When monoclinic MnSb₄ (space group C2/m) is calculated with PBE, the shortest distance between two atoms is 2.610 Å.

When monoclinic NbTa₂Te₆ (space group C2/m) is calculated with PBEsol, the shortest distance between two atoms is 2.660 Å.